Simulation summary

gas-phase dissociation SbCl2(OtBu) → SbCl2 + OtBu by B2GP-PLYP-D3(BJ)//ωB97X-D3(BJ) (remark: not checked against measurements) -> bond dissociation energy at 0 K 3.21 eV